| formula | symmetry | case | theory | remark | ²⁹Si Fermi contact term [MHz] | ²⁹Si anisotropic HFCC A_aniso (A∥ = A_iso + 2A_aniso) [MHz] |
|---|---|---|---|---|---|---|
| beta-Si₃N₄ | - | Ta at an interstitial site, charge -2, spin 1/2, about C1 symmetry, nucleus: Si with 4 N at 1.80 to 1.95 Å and 1 Ta at 2.46 Å, 2.46 Å from the atom with the most spin | r2SCAN on HSE06 geometries | a lower, rearranged state exists; the isotropic part lacks core polarization | 27.3 | 1.28 |
| diamond cubic Si | Fd-3m | Cu on Si's site, charge 0, spin 1/2, about Cs symmetry, nucleus: Si with 1 Cu at 2.28 Å and 3 Si at 2.32 to 2.37 Å, 3.8 Å from the atom with the most spin | HSE | not the lowest state that a search found; not HSE06's ground state; may be spin-contaminated; sensitive to the k-mesh; rough, as it's sensitive to the k-mesh; the isotropic part lacks core polarization | -65.6 | -14.1 |
| zinc-blende SiC | - | complex formed by N incorporated on the C sublattice and a C monovacancy, 3C polytype, charge 0, spin 1/2, about Cs symmetry, nucleus: Si with 3 C at 1.87 to 1.92 Å and 1 Si at 2.64 Å, with the most spin, mean of 2 alike | PBEsol on HSE06 geometries | the isotropic part lacks core polarization | -151 | -20.2 |
| zinc-blende Si₀.₅Ge₀.₅ | - | germanium–silicon divacancy, an ordered alloy, charge -3, spin 1/2, about C1 symmetry, nucleus: Si with 3 Ge at 2.41 to 2.51 Å, 5.55 Å from the atom with the most spin | HSE | sensitive to the k-mesh; rough, as it's sensitive to the k-mesh; the isotropic part lacks core polarization | 59.5 | 1.90 |
| alpha-quartz SiO₂ | P3₂21 | complex formed by As incorporated on the Si sublattice and N incorporated on the O sublattice, charge +1, spin 1/2, about C1 symmetry, nucleus: Si with 3 O at 1.59 to 1.60 Å and 1 N at 1.76 Å, 1.76 Å from the atom with the most spin | HSE | the isotropic part lacks core polarization | 31.3 | -0.27 |
| Si2N2O | Cmc21 | vacancy of O next to a vacancy of Si, charge 0, spin 1, about C1 symmetry, nucleus: Si with 1 O at 1.64 Å and 3 N at 1.71 to 1.74 Å, 4.55 Å from the atom with the most spin | DD-PBE0 on HSE06 geometries | the ground state is unsure; the isotropic part lacks core polarization | 10.6 | -0.96 |
| HfSiO4 | I41/amd | vacancy of O, charge +1, spin 1/2, about Cs symmetry, nucleus: Si with 3 O at 1.61 Å, with the most spin | HSE | this charge is never the stable one; the isotropic part lacks core polarization | -517 | -41.8 |